Q: What does r2SCAN molecular dynamics give for the recoil ejection of GeO from the surface of initially bare Ge(100), with buckled dimers (p(2×2)), then modified (added O: 1.6 per nm²) (kick along the outward normal to the group GeO as a whole with ligands that it shared with its neighbours, which has 3 Ge-Ge, 1 Ge-O and 1 O-Ge bonds to the surface and whose Ge lies 0.82 Å below the highest atom, 1.28 nm² cell at 0 K, one trajectory after a recoil of 6.565 eV)?
A: The kinetic energy of the GeO along the normal (at 180.13 fs) is 0.41 eV and the kinetic energy of the GeO along the normal (at 237.76 fs) is 0.30 eV.